DFT results

Nb2RuCu [P4/mmm, #123] | MS-PBEl | V/N: 15.1 Å^3/atom
TaCoGe [P4/nmm], -0.75% uniaxial strain along [001] | DFT-PBEsol | softest optical mode frequency at q = 0 (negative if unstable): 94.11 cm^-1
TaWCN [Pmn21, #31] | DFT-PBEsol | B0: 375 GPa
PbSe2 [I4/mcm, #140], ε_biax = +0.75% in the (001) plane | PET-MAD-S 1.6 (machine-learned potential) | softest optical mode frequency at q = 0 (negative if unstable): -35.36 cm^-1
GaIn2As2Sb [P3m1, #156] | DFT-PBEsol | V/N: 28.5 Å^3/atom
Ta3RuV2N6 [P-6, #174] | DFT-PBEsol | enthalpy of formation: -0.83 eV atom⁻¹
NbAu3 [P4/mmm, #123] | PET-MAD-S 1.6 (machine-learned potential) | elastic stiffness coefficient c44: 42.78 GPa | Poisson's ratio (Voigt–Reuss–Hill average): 0.371 | polycrystalline P-wave velocity: 3.424 km/s | polycrystalline transverse sound velocity: 1.552 km/s | Debye temperature from elastic wave velocities: 199.5 K
ZrAgGa2 [P4/mmm, #123], at p = 1.5 GPa | vdW-DF3-opt1 | calculated band gap: 0.00 eV